{"formula": "Ba3NiO4", "sg": "R-3c", "case": "H(O) defect (next to 1 Ni), 1/16 substitution", "xc": "GGA-PBEsol", "net spin magnetisation per cell [μ_B]": 7, "largest local spin magnetic moment μ_spin [μ_B]": 1.229}
{"formula": "Co3Fe4", "sg": "I4/mmm", "xc": "r²SCAN", "atomic volume [Å³ per atom]": 11.5}
{"formula": "La2NiY", "sg": "P4mm", "case": "Pt(Ni) defect, 1/8 substitution", "xc": "r²SCAN", "N(E) within ~0.4 eV of E_F [states/eV per atom]": 1.171}
{"formula": "BaS3Sn", "sg": "Pnma", "case": "(010) surface plane, 3.9 Å thick", "xc": "GGA-PBEsol", "specific surface energy [J/m^2]": 0.27}